With WC, we obtain for the (001) fcc Ni surface (thickness t = 10.6 Å) (remark: doubtful: it includes the strain energy of another functional's geometry) an E_surf of 2.59 J m-2. Experiment gives Ni (Fm-3m) a mean surface energy of 2.385 J/m² (high temperature, printed temperature unit doubtful).
With GGA-PBE, we obtain for the (001) surface of orthorhombic CaTiO3 in Pnma (10.7 Å film) (remark: doubtful: it includes the strain energy of another functional's geometry) an E_surf of 0.83 J m-2.
With GGA-PBE, we obtain for a (010)-oriented surface of arsenopyrite (FeAsS) (thickness t = 5.6 Å) (remark: doubtful: it includes the strain energy of another functional's geometry) an E_surf of 1.14 J m-2.
With rigid-ion Morse (force field), we obtain for the (110) anatase-type ZrO2 surface (thickness t = 7.0 Å) an E_surf of 2.67 J m-2. When ZrO2 (amorphous) is measured, the mean surface energy is 0.7 J/m² (surface enthalpy, derived from experimental data).
Calculations on the (100) surface of RuB2 in Pmmn (4.3 Å film) with PET-MAD-S 1.6 (machine-learned potential) yield an E_surf of 2.93 J m-2.
With GGA-PBE, we obtain for the (111) antifluorite Li2Te surface (thickness t = 14.9 Å) (remark: doubtful: it includes the strain energy of another functional's geometry) an E_surf of 0.22 J m-2.
With r²SCAN, we obtain for the (11-20) rhombohedral CaCN2 surface in R-3m (thickness t = 5.6 Å) an E_surf of 0.78 J m-2.
With rigid-ion Morse (force field), we obtain for the (010) orthorhombic Ca2SnO4 surface in Pbam (thickness t = 14.5 Å) an E_surf of 1.50 J m-2.